PBEsol on HSE06 geometries predicts that the vacancy–Al complex (V_Zn–Al_Zn) in zinc(II) oxide (ZnO) (charge 0, spin 1/2, about C1 symmetry, nucleus: Zn with 4 O at 1.93 to 2.01 Å, 2.01 Å from the atom with the most spin) has a quadrupole coupling constant of ⁶⁷Zn of 9.11 MHz and a local spin population from Voronoi analysis of 0.016 electrons.

PBEsol on HSE06 geometries predicts that the N–Al complex (N_O–Al_Zn) in monoclinic indium gallium zinc oxide (InGaZnO4) in P2/m, monoclinic (Ga and Zn ordered in rows, charge +1, spin 1/2, on the O site with 2 Ga and 2 Zn at a mean 2.03 Å, about Cs symmetry, nucleus: Zn with 4 O at 1.93 to 2.03 Å, 2.55 Å from the atom with the most spin) has a quadrupole coupling constant of ⁶⁷Zn of 8.82 MHz and a local spin population from Voronoi analysis of 0.027 electrons.